Task: estimate the HSE06 on r2SCAN geometries result for an O atom (bonded to 2 In and 1 Ga at 1.82 to 2.12 Å) (the lower in coupling of 2 such) in a-In–Ga–Zn–O with cation ratio In:Ga:Zn = 3:2:1 (quenched sample no. 1, free of defects) (remark: such values missed their lab check; a learned potential made the glass).
Answer: nuclear quadrupole coupling constant C_Q of ¹⁷O 5.71 MHz

Q: What does r2SCAN+rVV10 give for Ru(EtCp)2 adsorbed on Si0.5Ge0.5(100), with OH on each dimer's Si and H on its Ge, on alternate sides of the row (molecular adsorbate, areal density 0.82 nm⁻²) (remark: one random arrangement of the alloy)?
A: The net charge of the adsorbed species by Bader partitioning is 0.06 e and the E_vac(after adsorption) − E_vac(before adsorption) is -0.40 eV.

Q: What does HSE06 give for B on Si's site next to interstitial O in 4H-SiC in P63mc (4H polytype, charge 0, spin 1/2, on the hexagonal site of Si, about C1 symmetry, nucleus: C with 3 Si at 1.82 to 1.86 Å, with the most spin)?
A: The smallest-magnitude principal value of the ¹³C hyperfine tensor is 26.0 MHz, the A(¹³C) principal value (second largest in magnitude) is 26.4 MHz, the A(¹³C) principal value (largest in magnitude) is 216 MHz and the core contribution to A_iso(¹³C) is -73.0 MHz.

Task: estimate the rev-vdW-DF2 result for B2* on Al/Ni-terminated NiAl(110) (remark: the surface itself rearranges).
Answer: shortest B-Ni distance (adsorbate B, surface Ni) 1.92 Å, shortest B-Al distance (adsorbate B, surface Al) 2.08 Å and d_B–B of the adsorbed species 1.68 Å

Task: estimate the r2SCAN result for an O atom (bonded to 2 In, 1 Ga and 1 Zn; 2.60 Å from the defect) at an O vacancy (charge +2; the missing O was bonded to 1 In, 1 Ga and 1 Zn; nearest metals Ga at 2.1 Å, Zn at 2.1 Å, In at 2.3 Å, In at 3.7 Å and In at 3.8 Å) in a-In–Ga–Zn–O with cation ratio In:Ga:Zn = 2:1:1 (remark: not checked against measurements; a learned potential made the glass; without the cell's charged background, about 0.2 eV higher per unit of positive charge; with the core hole its sign may differ).
Answer: initial-state chemical shift of the O 1s binding energy from its mean in the defect-free film 0.55 eV and O 1s BE shift (initial state only, same atom, defective minus pristine) 0.34 eV

Q: What does HSE06 on r2SCAN geometries give for amorphous Si3N4 with one added Sb atom (for q = 0, averaged over cells with only the lowest-energy site of each counted) (remark: not checked against measurements; a learned potential made the glass; the guest binds to a flaw of the glass in some cells)?
A: The incorporation energy relative to an isolated Sb atom is 0.98 eV.

Task: estimate the B2GP-PLYP-D3(BJ)//ωB97X-D3(BJ) result for gaseous PtOF⁺ (triplet, cation of: fluorooxoplatinum) (remark: the singlet is spin-contaminated, so the true gap is probably about twice this; spin-contaminated).
Answer: Eel(S = 0) − Eel(S = 1) 0.32 eV

Task: estimate the B2GP-PLYP-D3(BJ)//ωB97X-D3(BJ) result for the gas-phase DI channel e⁻ + WI3 → 2e⁻ + WI2⁺ + I (remark: not checked against measurements).
Answer: Eth (thermochemical, 0 K) 10.83 eV

Task: estimate the HSE06 (relaxed in HSE06) result for a single H trapped at an O vacancy in amorphous Ga–Zn–O with an Ga:Zn cation ratio of 1:2 (site-averaged) (remark: a learned potential made the glass; not checked against measurements).
Answer: ΔE per H for filling the vacancy from H2(g), q = 0 (empty) → +1 (filled), EF = E_CBM (negative = favorable) -0.04 eV and ΔE per H for filling the vacancy from H2(g), q = +2 (empty) → +1 (filled), EF = E_CBM (negative = favorable) -1.12 eV

Q: What does r2SCAN give for interstitial H in amorphous In-Ga oxide (In:Ga = 3:1) (charge +1, as a hydroxyl whose O is bonded to In at 2.18 Å, In at 2.21 Å, In at 2.24 Å, with the next O 1.78 Å from H) (remark: a learned potential made the glass; this method's wavenumbers just missed their lab check)?
A: The O-H stretching frequency in the harmonic approximation is 3289 cm⁻¹, the O–H bond distance is 0.988 Å and the q_Bader(H) is 0.60 e.

Task: estimate the r2SCAN+rVV10 result for one Ne atom in a-Si:H supercell of composition H12Si108 (hydrogen atomic fraction 10%) (at the bottleneck of one cell, ring of 8 Si atoms, centered 2.29 Å from the nearest atom of the unperturbed glass, shortest Ne–Si distance 2.47 Å) (remark: a learned potential made the glass).
Answer: jump length across the barrier 6.1 Å, Δr_max of the glass atoms (initial to final state of the jump) 0.3 Å, barrier height of that single hop above the higher of its two minima, at coarser numerical settings 0.58 eV and Em of that single hop from its lower-energy site (coarser settings) 1.56 eV

Q: What does a collision-limit estimate on CCSD(T)//PBE0-D3(BJ) give for the gas-phase reaction [GaMe2(vinyl)]2 → 2 GaMe2(vinyl) (remark: not checked against measurements)?
A: The common logarithm of an upper bound on the high-pressure-limit rate constant in s⁻¹ at 200 °C is 12.9.

Q: What does PBEsol on rescaled r2SCAN geometries give for a freestanding 0.65-nm-diameter nanowire oriented along the [110] direction of tantalum phosphide in I41md, no. 109 (10 atoms per unit cell, composition Ta5P5, T = 300 K, transport along the wire axis) (remark: not checked against measurements; partly reconstructed from the ideal cut)?
A: The ballistic conductance Gb is 3.32 G₀, the ballistic Landauer conductance per cross-sectional area G/A is 0.778 ×10¹⁵ S/m², the ballistic conductance per unit area relative to bulk is 14.3 and the conductivity relative to bulk at the same constant relaxation time is 12.6.

Task: estimate the B2GP-PLYP-D3(BJ)//ωB97X-D3(BJ) result for the gas-phase dissociative electron attachment e⁻ + SnCl4(NHMe2) → SnCl3(NHMe2)⁻ + Cl (remark: not checked against measurements).
Answer: Eth (thermochemical, 0 K) -0.11 eV

Task: estimate the RPBE on r2SCAN geometries result for amorphous Ru72B28 with one added Ru atom (largest interstitial voids as initial sites, relaxed, arithmetic mean over sites) (remark: not checked against measurements; a learned potential made the glass).
Answer: solution energy relative to bulk Ru 0.78 eV

Task: estimate the rev-vdW-DF2 result for splitting of chemisorbed SiICH3 into adsorbed SiCH3 and an iodine adatom on Si-terminated MoSi2(112) with the tetragonal structure (remark: the saddle is mainly another motion than the bond's breaking).
Answer: r(Si···I) of the scissile bond in the transition structure 2.62 Å, rigid-slab imaginary frequency at the first-order saddle point, given as a positive number 13 cm⁻¹, Bader charge on the adsorbate in the transition state (net) -0.10 e and ΔE_ZPE‡ for the forward reaction -0.01 eV

Q: What does transition-state theory on rev-vdW-DF2//r2SCAN+rVV10 give for the reaction Ru(dmbd)(CO)3 → Ru(dmbd)(CO)2* + CO* (Ru(dmbd)(CO)3 = tricarbonyl(2,3-dimethylbutadiene)ruthenium) at a full inhibitor layer of butanethiol (bound by BuSH → C4H9S* + ½ H2; 5.7 per nm²) on clean (0001) facet of Ru (cell footprint 1.57 nm², gas pressure set to 10 Pa) (remark: not checked against measurements; from a constrained structure, not a true saddle; other bonds change too; the final products' energy is unknown; the inhibitors move aside, over an unknown barrier; the top may be a constrained point on the way into the layer; with estimated vibrations)?
A: The log10 of the site-normalised net rate (s⁻¹) at 150 °C, parallel reactions not considered is -48.6, the log10 of the site-normalised net rate (s⁻¹) at 250 °C, parallel reactions not considered is -39.9 and the log10 of the site-normalised net rate (s⁻¹) at 350 °C, parallel reactions not considered is -33.9.

Q: What does dielectric-dependent range-separated hybrid r2SCAN give for the Cu adatom defect in free-standing monolayer phosphorene (remark: such values missed their lab check)?
A: The (+/0) thermodynamic transition level above the valence band edge is 1.17 eV, the (+/0) thermodynamic transition level below the conduction band edge is 0.98 eV, the defect level ε(+1/0) with respect to the vacuum level is -4.59 eV, the (0/−) thermodynamic transition level above the valence band edge is 1.62 eV, the (0/−) thermodynamic transition level below the conduction band edge is 0.53 eV and the defect level ε(0/-1) with respect to the vacuum level is -4.13 eV.

Q: What does HSE06+D3(BJ)//r2SCAN+rVV10 give for platinum cluster (n = 6) on a bare AlN(10-10) substrate (unreacted with the surface) (remark: the same calculation in r2SCAN+rVV10 missed its lab check; a larger cell may hold a lower, longer shape)?
A: The energy of the heaped or upright form less the flat-lying form is 0.14 eV.

Task: estimate the rev-vdW-DF2 result for SiCl3CH3 on Si-terminated Mo3Si(110).
Answer: vibrational zero-point energy change accompanying adsorption 0.01 eV, net charge of the adsorbed species by Bader analysis -0.04 e, work function shift on adsorption at 1 adsorbate per 1.35 nm² -0.19 eV and highest-frequency harmonic mode of the adsorbate 3034 cm⁻¹

Task: estimate the r2SCAN ΔSCF result for an O atom (neighbours Ga at 1.83 Å (which has 4 O), Ga at 1.90 Å (4 O), Ga at 2.05 Å (4 O); 2.29 Å from the defect) at an O vacancy holding one H (charge -1; as H on metal; the missing O was bonded to 3 Ga; nearest metals Ga at 1.8 Å, Ga at 1.9 Å, Ga at 2.2 Å, Ga at 3.3 Å and Ga at 3.9 Å) in a-In-Ga-O (cation ratio In:Ga = 1:5) (remark: not checked against measurements; a learned potential made the glass; metals trap two of the electrons, and in HSE06 such forms are almost never as stable as charge +1; without the cell's charged background, about 0.2 eV higher per unit of positive charge).
Answer: O 1s core-level binding energy shift relative to the O average in the defect-free film 0.14 eV

Q: What does HSE06 give for the in-layer C interstitial defect in free-standing ML 1T-HfS2 (remark: a further charge may be stable)?
A: The favored charge state with the Fermi energy at the gap centre is 0.00 e, the highest thermodynamically stable charge state is 2 e and the most negative stable charge state is 0.00 e.

Q: What does scalar-relativistic r2SCAN give for the H–N pair (neutral atoms, isolated) (classical trajectories on the repulsive branch of the lowest potential curve found, H impinging on stationary N, laboratory impact energy) (remark: not checked against measurements)?
A: The cross-section for nuclear stopping at an energy of 107 eV is 5.09 eV Å², the cross-section for nuclear stopping at an energy of 322 eV is 5.73 eV Å² and the cross-section for nuclear stopping at an energy of 1072 eV is 4.47 eV Å².

Q: What does transition-state theory on optB88-vdW//r2SCAN+rVV10 give for the reaction O-H* + BuCN → O-(BuCN·H)* (BuCN = pentanenitrile) on methyl-functionalized amorphous SiO2 (model of SiOCH) with 2.8 Si-CH3/nm² and 1.4 OH/nm² (cell footprint 1.45 nm², gas pressure set to 10 Pa) (remark: r2SCAN+rVV10 missed its lab check on sticking probabilities; one patch of a glass that a learned potential made; the product can fall back, so it assumes a further step that takes 1 s; the slab may have a lower form)?
A: The log10 of the site-normalised net rate (s⁻¹) at 150 °C, parallel reactions not considered is -12.3, the log10 of the site-normalised net rate (s⁻¹) at 250 °C, parallel reactions not considered is -10.1, the log10 of the site-normalised net rate (s⁻¹) at 350 °C, parallel reactions not considered is -9.3 and the log10 of the site-normalised net rate (s⁻¹) at 450 °C, parallel reactions not considered is -10.0.

Q: What does DLPNO-CCSD(T)/CBS//B3LYP-D4 plus ωB97M-V/SMD solvation give for the aqueous cleavage of the Si-O bond of Si(OSiH3)3-OH (a cluster model of SiO2) by HF (3 further explicit waters, etchant at 1 mol/L, associative path) (remark: this method missed its lab check)?
A: The ΔG of the product complex vs. separated reactants (25 °C) is 13.6 kJ/mol.

Q: What does HSE06 ΔSCF on r2SCAN+rVV10 geometries give for a surface Hf atom (bonded to 6 O and H, and to C of the adsorbate; 1.8 Å below the adsorbate-free surface's top heavy atom) beside the adsorbed product of the step O-H* + Hf(MeCp)2Me(OMe) → O-Hf(MeCp)Me(OMe)* + MeCpH on hydroxylated monoclinic HfO2(-111) surface (2.3 terminal OH/nm², 2.3 bridging OH/nm²) (adsorbed at an areal density of 0.76/nm²) (remark: its lab check passed, but had no case like this; its calibration, in a metal, may not carry over; the product may have lower forms; less sure for a transition metal in a compound)?
A: The EB(Hf 4f7/2) (adsorbate-free surface E_vac = 0, calibrated to one experimental line) is 21.46 eV.

Q: What does PBEsol + transition-state theory with r2SCAN vibrations give for the Ni adatom on Ni/Si-terminated fluorite NiSi2(110) (ideal cut) (remark: the same calculation in r2SCAN missed its lab check on pure metals' adatoms; a lower path may exist; this ideal face wouldn't be stable in equilibrium)?
A: The log10 of the defect diffusivity perpendicular to [-110] in cm²/s at 300 °C is -16.4.

Task: estimate the HSE06 on r2SCAN geometries result for an O atom (bonded to 3 In; 3.14 Å from the defect) at interstitial H (charge -1; as H on metal; nearest metals Zn at 1.6 Å, In at 1.8 Å, In at 3.0 Å, Ga at 3.2 Å and In at 3.2 Å) in a-In–Ga–Zn–O with cation ratio In:Ga:Zn = 4:1:1 (remark: such values missed their lab check; a learned potential made the glass; usually not the lowest form at this charge).
Answer: nuclear quadrupole coupling constant C_Q of ¹⁷O 4.74 MHz

Task: estimate the r2SCAN+rVV10 result for a surface Al atom (bonded to 6 Ru and 4 Al, and to Cl of the adsorbate; level with the adsorbate-free surface's top heavy atom) beside reacted TiCl4 (split into Cl3Ti (on Al and Ru) and Cl (on Al and Ru)) on bare RuAl(110) surface (adsorbed at an areal density of 1.00/nm²) (remark: other products may be lower).
Answer: shortest Al–Ru bond length 2.52 Å, longest Al–Ru bond length 2.69 Å, smallest bonded Al–Al distance 2.93 Å, largest bonded Al–Al distance 2.99 Å and Al–Cl bond length to the adsorbate 2.41 Å

Q: What does a mean-field microkinetic model on RPBE//rev-vdW-DF2 (worse than guessing on published processes) give for thermal ALD of RhAl on Al/Rh-terminated RhAl(110) from Rh(acac)(CO)2, then AlH(CH3)2 (doses: 10 Pa for 2 s then 100 Pa for 10 s, with 5 s purges, acac: acetylacetonate) (remark: this model missed its lab check; the model has no sink for the precursor's carbon, so any that stays limits growth; saturation is unsure, as dense layers rebuild the surface; no growth of RhAl, with solid C favoured; that may be false, as this functional puts deposition too far uphill; not yet steady)?
A: The net Al deposition per ALD cycle at 100 °C is 0.00 atoms/nm², the net Rh deposition per ALD cycle at 100 °C is 0.011 atoms/nm², the net Al deposition per ALD cycle at 200 °C is 0.00 atoms/nm² and the net Rh deposition per ALD cycle at 200 °C is 0.0077 atoms/nm².

Task: estimate the rev-vdW-DF2 result for adsorbed layer of H atoms on Mo(110) (periodic surface cell of 1.12 square nanometres).
Answer: average formation energy per adsorbate at a coverage of 15.2 nm⁻², relative to gas-phase H2 -0.66 eV and average formation energy per adsorbate at a coverage of 16.9 nm⁻², relative to gas-phase H2 -0.60 eV

Q: What does RPBE//rev-vdW-DF2 give for Co(iPr-dad)2 adsorbed on Co/Si-terminated CoSi(100) precovered with 20.5 Co per nm² (1.56 nm² cell, iPr-dad: 1,4-diisopropyl-1,4-diazabutadiene) (remark: the same calculation in rev-vdW-DF2 missed its lab check on clean surfaces; may include the slab's own magnetism; it binds differently on the clean surface)?
A: The ΔΔE_ads vs. clean surface (positive = weaker binding) is -1.04 eV.